- trigonal cobalt nickel silicide Co2NiSi6 (P-3m1), +2.4% uniaxial strain along [0001]: DFT (PBE) average transverse strain -0.495 %
- beta-Sn3N4, -4.5% uniaxial strain along [0001]: DFT (PBEsol) average transverse strain 1.229 %
- Mn3Fe3Ni4 (P4/mmm), +2.4% uniaxial strain along [110]: DFT (PBEsol) (remark: doubtful) average transverse strain -0.813 %
- WMoN2 (P3m1), +3.6% uniaxial strain along [11-20]: DFT (PBEsol) average transverse strain -0.886 %
- trigonal SnSi7C8 (P3m1), +1.5% uniaxial strain along [11-20]: DFT (PBE) average transverse strain -0.228 %
- rhombohedral magnesium zinc oxide MgZn3O4 (R3m), +1% uniaxial strain along [1-100]: DFT (PBEsol) average transverse strain -0.367 %
- rhombohedral scandium bismuth aluminum oxide Sc2BiAlO6 (R3), +1% uniaxial strain along [0001]: DFT (PBEsol) average transverse strain -0.261 %
- trigonal potassium lithium niobium selenide KLiNb2Se4 (P-3m1), +2% uniaxial strain along [11-20]: DFT (PBEsol) average transverse strain -0.479 %